compound & case & theory & remark & energy per atom relative to the bulk metal [eV] & binding energy per atom against free atoms (positive if bound) [eV] & energy to split into adsorbed clusters of 3 and 2 atoms [eV] \\
\hline
5-atom Ti cluster on bare TiN(111), ending in Ti & lowest form found, unreacted with the surface & RPBE & the same calculation in r2SCAN+rVV10 missed its lab check; the slab's magnetism may be an artefact & 0.25 & 4.56 & 0.93 \\